DFT results

the gas-phase dissociative ionization e⁻ + SiBr(NMe2) → SiBr + NMe2⁺ + 2 e⁻ was studied in r2SCAN-D4//ωB97X-D3(BJ) (remark: not checked against measurements; a ground state's spin is unsure; the ion is taken intact, though it has a lower isomer), where its thermochemical threshold Eth(0 K) equals 12.36 eV.
Migration of the N interstitial in Pt (Fm-3m, cubic) was studied in r2SCAN (remark: this method missed its lab check on diffusivities; run without spin, though r2SCAN would give the crystal moments), where its migration barrier for 3D diffusion without ZPE correction equals 1.79 eV and its ZPE-corrected migration barrier for 3D diffusion equals 1.75 eV.
Within r2SCAN, interstitial H in a non-crystalline In-Ga-Zn mixed oxide (In:Ga:Zn = 5:1:6 by moles of metal) (number of atoms: 162, sample index: 3, Fermi level: CBM, reference: ½H2) (remark: a learned potential made the glass; the activation energy is too high, to judge by measurements) is found to have a combined formation (lowest) and long-range migration energy, E_f + Eb, in the +1 charge state of -0.26 eV.
A knocked-on oxygen atom in Si2N2O (sinoite structure, c < b < a, PKA bonded to 2 Si, 200-atom supercell, 0 K, recoil away from a neighbor about 3° off their bond axis, 29° from the direction to a bonded neighbor, 99° from the c axis, impact parameter 0.5 Å with the N atom 2.7 Å ahead) was studied in r2SCAN molecular dynamics (remark: this method missed its lab check in oxides; from the kinematics of one head-on collision with a free atom), where its minimum incident Xe ion energy to transfer the threshold displacement energy (any surviving defect) equals 50.9 eV and its minimum incident electron energy to transfer the threshold displacement energy (any surviving defect) equals 128 keV.